Simulation summary

- hydroxylated anatase TiO2(001) with 4.7×10¹⁴ cm⁻² terminal OH groups, reaction O-Ti(NMe2)3* + OH → O-Ti(NMe2)2(OH)* + NMe2 (ligand's substitution by a radical; following O-H* + Ti(NMe2)4 → O-Ti(NMe2)3* + HNMe2; the grafted Ti is bonded to one O of the surface), 1.28 nm² cell: r2SCAN+rVV10 (remark: the starting surface has a lower form) product-state bond length of the newly formed Ti–O bond 1.79 angstrom
- (101) surface of α-cristobalite SiO2 with 4.9 Q³ silanols per nm², reaction In-O-H* + Ti(OMe)4 → In-O-Ti(OMe)3* + MeOH (next cycle's ligand exchange; following O-H* + InMe3 → O-InMe2* + CH4 and then O-InMe2* + H2O → O-InMe(OH)* + CH4 and then O-InMe(OH)* + H2O → O-In(OH)2* + CH4; the grafted In is bonded to one O and one OH of the surface), 1.63 nm² cell: r2SCAN+rVV10 (remark: the starting surface has a lower form) product bond length r(Ti–O) for the newly formed bond 1.77 angstrom